DFT results

- Ge(111) surface covered with adsorbed hydrogen, neutral In atom on Ge's site, 1.25 nm² slab cell: r²SCAN+rVV10 mean length of the In atom's bonds to the host (in the top atomic layer) 2.61 Å, mean length of the In atom's bonds to the host (in the second atomic layer) 2.59 Å, mean length of the In atom's bonds to the host (in the third atomic layer) 2.58 Å, mean length of the In atom's bonds to the host (in the fourth atomic layer) 2.56 Å, mean length of the In atom's bonds to the host (in the eighth atomic layer) 2.55 Å, mean length of the In atom's bonds to the host (in the top atomic layer, without that site's H) 2.52 Å